* Si-O hydrolysis aided by H2PO4⁻ (aqueous, SiO2 modeled as the cluster SiF3-OSi(OH)3), extra explicit waters: 3, etchant: 1 M, mechanism: associative: ωB97M-V/SMD//B3LYP-D4 (remark: this method missed its lab check; in ωB97M-V/SMD it lies below a neighboring minimum, so is no barrier from that side) relative free energy of the second transition structure (H transfer) at 25 °C, with the sum of the isolated reactants set to zero -10.9 kJ/mol, Gibbs free energy of TS3 (H transfer) relative to the separated reactants at 25 °C 14.1 kJ/mol
* Si–N bond cleavage in Si(NH2)3-NHCH3 (a cluster model of SiCN) by F⁻ in aqueous solution, extra explicit waters: 3, etchant: 1 M, mechanism: associative: PBE0-D3(BJ)/SMD//B3LYP-D4 (remark: this method missed its lab check; in ωB97M-V/SMD it lies below a neighboring minimum, so is no barrier from that side) relative free energy of the second transition structure (H transfer) at 25 °C, with the sum of the isolated reactants set to zero 45.7 kJ/mol
* reaction of H3O⁺(aq) with the low-k SiOCH model cluster Si(OSiH3)2(OH)-CH3 that hydrolyzes the Si–C bond, dissociative reaction path, 1 M etchant, 3 added explicit waters: LC-ωPBE-D3(BJ)/SMD//B3LYP-D4 (remark: this method missed its lab check; in ωB97M-V/SMD it lies below a neighboring minimum, so is no barrier from that side; probably too high, as the hydronium must stay beside the bond) Gibbs energy of the second transition state relative to the separated reactants (Si-C forms and H transfer, 25 °C) 190.2 kJ/mol
* cleavage of the Ge-O bond in the Ge model cluster GeH(GeH3)2-OH by aqueous HCl, 3 additional explicit water molecules, 1 M preassociated etchant, associative pathway: LC-ωPBE-D3(BJ)/SMD//B3LYP-D4 (remark: this method missed its lab check; no saddle was found, so a constrained structure stands in for it) ΔG(isolated reactants → transition state 2) for cleavage of the Ge–O bond at 25 °C -10.1 kJ/mol
* the aqueous cleavage of the Si-N bond of Si(NH2)3-NHSi(CH3)3 (a cluster model of SiCN) by HF, 3 further explicit waters, etchant at 1 mol/L, associative path: r²SCAN-D4/SMD//B3LYP-D4 (remark: this method missed its lab check; in ωB97M-V/SMD it lies below a neighboring minimum, so is no barrier from that side) relative free energy of the second transition structure (H transfer) at 25 °C, with the sum of the isolated reactants set to zero -27.2 kJ/mol
* attack of two HF molecules in water that cleaves the Si–O bond of Si(OSiH3)F2-OSiH3 (a molecular model of SiO2), 3 additional explicit water molecules, 1 M preassociated etchant, associative pathway: ωB97M-V/SMD//B3LYP-D4 (remark: this method missed its lab check; in ωB97M-V/SMD it lies below a neighboring minimum, so is no barrier from that side) G(TS2, 2 H transfers) − G(separated reactants) at 25 °C 39.8 kJ/mol
* the aqueous cleavage of the Ga-As bond of Ga(OH)2(H2O)-AsH2 (a cluster model of GaAs) by OH⁻, no further explicit waters, etchant at 1 mol/L, hydrolysis: r²SCAN-D4/SMD//B3LYP-D4 (remark: this method missed its lab check; in ωB97M-V/SMD it lies below a neighboring minimum, so is no barrier from that side; includes the metal's uptake of water; the metal may hold too few waters; with so few waters the separated reactants lie too high, so the etchant seems too reactive) relative free energy of the second transition structure (H transfer) at 25 °C, with the sum of the isolated reactants set to zero -38.5 kJ/mol
* reaction SiH2(OH)-Si(SiH3)3 + HF (Si-Si cleavage, aqueous, Si cluster model), extra explicit waters: 3, etchant: 1 M, mechanism: associative: r²SCAN-D4/SMD//B3LYP-D4 (remark: this method missed its lab check; in ωB97M-V/SMD it lies below a neighboring minimum, so is no barrier from that side; the vibrations don't confirm a saddle) free energy of the second transition state (Si–Si bond breaking) with respect to the isolated reactants at 25 °C 50.5 kJ/mol
* Si–O bond cleavage by HF in the low-k organosilicate cluster model Si(CH3)2(OH)-OSiH3 in aqueous solution, extra explicit waters: 3, etchant: 1 M, mechanism: associative: ωB97M-V/SMD//B3LYP-D4 (remark: this method missed its lab check; in ωB97M-V/SMD it lies below a neighboring minimum, so is no barrier from that side) relative free energy of the second transition structure (H transfer) at 25 °C, with the sum of the isolated reactants set to zero 71.1 kJ/mol, ΔG(TS3, Si–O cleavage + H transfer) vs. separated reactants at 25 °C 71.0 kJ/mol
* oxidation of the Si–H bond in the SiGe cluster model Si(GeH3)F2–H by H2O2 in aqueous solution, 3 more waters included explicitly, 1 mol dm⁻³ etchant, oxidation proceeds stepwise: ωB97M-V/C-PCM//B3LYP-D4 (remark: this method missed its lab check; probably too high, as this functional overestimates saddles with a long O-O bond) relative Gibbs energy of TS2 at 25 °C (forming H-O, breaking Si-H and O-O, transferring H, separated reactants = 0) 102.9 kJ/mol
* aqueous cleavage of the Si-O bond of Si(OH)2-O in the ring Si(OH)2O(Si(OH)2O)2 (a cluster model of strained SiO2) by HF with H3O⁺, 3 additional explicit water molecules, 1 M preassociated etchant, associative pathway: ωB97M-V/C-PCM//B3LYP-D4 (remark: this method missed its lab check; in ωB97M-V/SMD it lies below a neighboring minimum, so is no barrier from that side) relative free energy of the second transition structure (H transfer) at 25 °C, with the sum of the isolated reactants set to zero 39.8 kJ/mol
* aqueous oxidation of the Si-Sb bond of SiH2(OH)-SbH2 (a cluster model of antimony-doped silicon) by peracetic acid, 3 more waters included explicitly, 1 mol dm⁻³ etchant, oxidation proceeds stepwise: PBE0-D3(BJ)/SMD//B3LYP-D4 (remark: this method missed its lab check; in ωB97M-V/SMD it lies below a neighboring minimum, so is no barrier from that side) relative free energy of the second transition structure (H transfer) at 25 °C, with the sum of the isolated reactants set to zero -226.6 kJ/mol
* the aqueous cleavage of the Ge-Ge bond of GeH2(GeH3)-GeH3 (a cluster model of germanium) by NH3, 3 further explicit waters, etchant at 1 mol/L, direct path with no adduct: ωB97M-V/C-PCM//B3LYP-D4 (remark: this method missed its lab check; no saddle was found, so a constrained structure stands in for it) G_rel(TS2) at 25 °C (Ge–O bond making, isolated reactants = 0) 163.5 kJ/mol
* aqueous-phase silicon–nitrogen bond scission by two HF in silicon nitride modeled as the SiF3-NHSiH3 cluster, 3 additional explicit water molecules, 1 M preassociated etchant, associative pathway: ωB97M-V/SMD//B3LYP-D4 (remark: this method missed its lab check; in ωB97M-V/SMD it lies below a neighboring minimum, so is no barrier from that side) relative free energy of the second transition structure (H transfer) at 25 °C, with the sum of the isolated reactants set to zero 5.8 kJ/mol
* aqueous cleavage of the Si-O bond of Si(CH(CH3)2)(OH)2-OSiH3 (a cluster model of a low-k film or a silane's monolayer) by water (helped by H3PO4), extra explicit waters: 3, etchant: 1 M, mechanism: associative: ωB97M-V/C-PCM//B3LYP-D4 (remark: this method missed its lab check; in ωB97M-V/SMD it lies below a neighboring minimum, so is no barrier from that side) ΔG(TS2, Si–O cleavage + H transfer) vs. separated reactants at 25 °C 90.7 kJ/mol
* reaction in which water breaks the Si-Cl bond of aqueous SiCl(OH)2-Cl, +3 explicit H2O, pure H2O, associative: r²SCAN-D4/SMD//B3LYP-D4 (remark: this method missed its lab check; a structure keeps a stray imaginary mode) ΔG(TS2, Si–Cl cleavage + H transfer) vs. separated reactants at 25 °C 14.7 kJ/mol